First-principles data

Compound & Case & Functional & Remark & Equilibrium charge state for E$_F$ = E$_{VBM}$ of a-In$_3$GaZn$_2$O$_8$ [e] & Stable defect charge for the Fermi level at the bottom of the conduction band of amorphous In$_3$GaZn$_2$O$_8$ [e] \\
\hline
substitutional Al on an In site near the amorphous Al$_2$O$_3$/amorphous In$_3$GaZn$_2$O$_8$ interface & site in the amorphous In$_3$GaZn$_2$O$_8$ film, 2.3 Å off interface 1, CN = 5 (O) & HSE06 & one site in one model; shallow levels aren't counted & 2 & 0.00 \\
interstitial oxygen near the interface between amorphous HfO$_2$ and the underlying amorphous In$_3$GaZn$_2$O$_8$ & 1.0 Å into amorphous HfO$_2$ from interface 1, bonded to 2 Hf + 1 O + 1 Zn at charge +2 and to 1 Hf + 1 In + 1 Zn at charge -2 & TASK & one site in one model; shallow levels aren't counted & 1 & -2 \\